r2SCAN meta-GGA gives C6H16I2N2Pd [C2/c, #15] (external pressure of 4 GPa) an electron effective mass m* of 1.02 m₀. GGA-PBEsol predicts that ZrSi4C5 [R3m, #160] has an electron effective mass m* of 0.31 m₀. GGA-PBEsol predicts that BaCdAsF [P4/nmm, #129] (+1.5% strain applied along the [001] axis) has an electron effective mass m* of 0.25 m₀. GGA-PBEsol predicts that LiZn2GaS4 [I-42m, #121] has an electron effective mass m* of 0.22 m₀. r2SCAN meta-GGA predicts that Cs2KRbMg2Cd2Sb4 [Fmm2, #42] (+2.4% strain applied along the [100] axis) has an electron effective mass m* of 0.18 m₀. r²SCAN+D3(BJ) predicts that C10H10Cl2HgN6O2 [P-1, #2] (external pressure of 6 GPa) has an electron effective mass m* of 4.20 m₀. r²SCAN+D4+SOC gives C13H10N4Te5 [C2] (remark: doubtful) an electron effective mass m* of 2.72 m₀. GGA-PBEsol gives MgSc2HfO6 [P-6m2, #187] an electron effective mass m* of 0.66 m₀.